Simulation summary

According to PBEsol on HSE06 geometries, the vacancy-magnesium pair (Vac_Ga–Mg_Ga) in wurtzite GaN (P63mc, hexagonal) (charge -1, spin 3/2, about C1 symmetry, nucleus: Ga with 4 N at 1.93 to 1.95 Å, 5.15 Å from the atom with the most spin) (remark: the isotropic part lacks core polarization) has a gallium-69 contact hyperfine constant of -27.7 MHz and a dipolar hyperfine coupling T(⁶⁹Ga) (A∥ = A_iso + 2T) of 1.07 MHz.
At the hybrid DFT (HSE06) level, nitrogen at an interstitial site (N_i) in β-Ga2O3 (C2/m, monoclinic) (charge 0, spin 1/2, about C1 symmetry, nucleus: Ga with 1 N at 1.94 Å and 5 O at 1.95 to 2.15 Å, 1.94 Å from the atom with the most spin) (remark: the isotropic part lacks core polarization) shows a gallium-69 contact hyperfine constant of -111 MHz and a dipolar hyperfine coupling T(⁶⁹Ga) (A∥ = A_iso + 2T) of 2.06 MHz.
At the PBEsol on HSE06 geometries level, Sb on Ga's site in InGaZnO4 (P2/m) (Ga and Zn ordered in rows, charge +1, spin 1/2, about Cs symmetry, nucleus: Ga with 4 O at 1.87 to 1.91 Å, 3.28 Å from the atom with the most spin) (remark: this charge is never the stable one; the isotropic part lacks core polarization) shows a gallium-69 contact hyperfine constant of 62.5 MHz and a dipolar hyperfine coupling T(⁶⁹Ga) (A∥ = A_iso + 2T) of 1.19 MHz.